According to PBE+D3(BJ), monoclinic Mo3S7TaTe [Cm] (-1.5% biaxial strain in the (100) plane) has an E_strain of 6.780 meV/atom and an average in-plane stress (tensile positive) of -3.808 GPa.
At the PET-OMAD-S (machine-learned potential) level, tetragonal K2NbO6Sb [P4/mmm] (-2.4% biaxial strain in the (001) plane, other dimensions held) shows an E_strain of 20.98 meV/atom and an average in-plane stress (tensile positive) of -11.85 GPa.
According to MACE-MPA-0 (machine-learned potential), trigonal ordered In0.5Ga0.5N [P3m1] (+4.5% biaxial strain in the (0001) plane, other dimensions held) has an E_strain of 44.15 meV/atom and an average in-plane stress (tensile positive) of 10.39 GPa.
At the PET-OMAD-S (machine-learned potential) level, a sheet of MoSSe (-1% biaxial strain in its plane) shows an E_strain of 2.867 meV/atom and an average in-plane stress (tensile positive) of -1.579 N/m.
At the DFT-PBEsol level, SnHfSiO6 [P2] (+2% biaxial strain in the (001) plane, other dimensions held) shows an E_strain of 7.204 meV/atom and an average in-plane stress (tensile positive) of 2.859 GPa.
According to PET-OMAD-S (machine-learned potential), tetragonal BiO2ScTe [I4mm] (-3% biaxial strain in the (110) plane) has an E_strain of 19.43 meV/atom and an average in-plane stress (tensile positive) of -6.054 GPa.
According to DFT (LDA), anatase-type tin dioxide [I4_1/amd] (+3% uniaxial strain along [001]) has an E_strain of 4.697 meV/atom and a tension-positive uniaxial stress of 3.915 GPa.
At the revPBE level, rhombohedral LiNaNbO6Ta [R3] (-1.5% biaxial strain in the (11-20) plane) shows an E_strain of 3.517 meV/atom and an average in-plane stress (tensile positive) of -3.288 GPa.
At the SevenNet-l3i5 (machine-learned potential) level, monoclinic Mg6O7Zn [C2/m] (-0.5% biaxial strain in the (100) plane) shows an E_strain of 0.492 meV/atom and an average in-plane stress (tensile positive) of -1.624 GPa.
At the MACE-MPA-0 (machine-learned potential) level, A-lanthanum oxide (-0.75% uniaxial strain along [1-100]) shows an E_strain of 0.166 meV/atom and a tension-positive uniaxial stress of -0.438 GPa.
According to DFT-PBE, orthorhombic Ge2N2O [Cmc2_1] (+1.6% biaxial strain in the (001) plane) has an E_strain of 4.499 meV/atom and an average in-plane stress (tensile positive) of 3.188 GPa.
At the PET-OMAD-S (machine-learned potential) level, trigonal ordered Ge0.25Si0.75O2 [P3] (-2.4% biaxial strain in the (0001) plane) shows an E_strain of 3.713 meV/atom and an average in-plane stress (tensile positive) of -1.597 GPa.
At the DFT-PBEsol level, monoclinic BiNa6O8Sb [P2] (-4.5% biaxial strain in the (100) plane) shows an E_strain of 25.36 meV/atom and an average in-plane stress (tensile positive) of -7.419 GPa.
According to vdW-DF-cx, AlF3 [Pm-3m] (-2% biaxial strain in the (001) plane) has an E_strain of 10.72 meV/atom and an average in-plane stress (tensile positive) of -7.391 GPa.
According to PET-OMAD-S+D3(BJ) (machine-learned potential), trigonal ordered MoS1.5Se0.5 [P3m1] (+1.5% biaxial strain in the (0001) plane) has an E_strain of 6.318 meV/atom and an average in-plane stress (tensile positive) of 3.974 GPa.
According to GFN1-xTB (tight binding), hexagonal ordered W0.75Mo0.25S2 [P-6m2] (-1.5% biaxial strain in the (0001) plane) has an E_strain of 5.594 meV/atom and an average in-plane stress (tensile positive) of -3.589 GPa.